[r²SCAN] C15b Laves phase MgCu4Sn: calculated band gap E_g = 0.00 eV
[HSE] sodium osmium oxide (NaOsO4) (space group I41/a): magnitude of the largest Os magnetic moment within atomic spheres = 0.31 μB
[r²SCAN] Ir-Cu compound IrCu2 (space group P-3m1): density of states at the Fermi level = 0.65 per eV per atom
[r2SCAN+rVV10] BaAg2SiTe2S2 (space group C2): E_f = -0.82 eV per atom
[r²SCAN] zirconium aluminum germanide (ZrAl2Ge) (space group I4/mmm): G-modulus = 71.9 GPa, Young's modulus of elasticity = 178 GPa, Poisson's ratio ν = 0.24, theoretical density = 5.23 g/cc, modulus of hydrostatic compression = 113 GPa, universal elastic anisotropy index = 0.68
[r²SCAN] HoPtSi (space group Pnma): density of states at the Fermi energy including spin-orbit interaction = 0.41 per eV per atom
[r²SCAN] Ti-Nb-Pd-Cu compound TiNbPdCu (space group P4mm): width of the photon-energy range with hyperbolic dispersion = 0.00 eV, mean imaginary part of the interband dielectric function from 800 to 2500 nm = 31
[r²SCAN] Hf4Cu2In5 (space group P2/m): ρ × λ (worst axis) = 36.5 ×10⁻¹⁶ Ω m², spin polarization of the current = -17 %
[HSE] C12H10Cl2N4Zn (space group C2/c): calculated min. direct gap = 4.46 eV, calculated E_g (with SOC) = 4.39 eV
[r²SCAN] CaScCu2 (space group P4/mmm): C_abs/V of a small sphere in water (400–700 nm) = 32 μm²/μm³, C_abs/V of a small sphere in water (700–1350 nm) = 8.2 μm²/μm³
[r2SCAN shifted to the HSE06 gap] Cs2RbKV2O7 (space group C2/m): optical absorption edge at 1 μm⁻¹ (direct transitions only) = 5.24 eV, calculated energy difference ΔE (absorption onset minus band gap) = 0.16 eV, optical absorption edge at 10 μm⁻¹ (direct transitions only) = 5.27 eV, absorption coefficient at 589 nm from direct transitions = 0.00 per μm, ideal solar cell efficiency η (thickness L = 0.5 μm, direct absorption) = 0.0 %
[r²SCAN] ScHf3Ge4 (space group Pm): C_abs/V of a small sphere in water (400–700 nm) = 13 μm²/μm³, C_abs/V of a small sphere in water (700–1350 nm) = 5.1 μm²/μm³